Computed values

With MS-B86bl, we obtain for a (101) slab of Pt-Cu compound Pt₄Cu (I4/m, #87) (d_slab = 9.8 Å) (remark: doubtful: it includes the strain energy of another functional's geometry) a surface energy γ of 2.3 J/m2.